Simulation summary

Formula	Functional	Ba-L bond length (L bound through H) [Å]	IAO net atomic charge on the central barium atom [e]	QTAIM charge on the central Ba [e]
gaseous BaH2	PBE0-D3(BJ)	2.257	1.60	1.44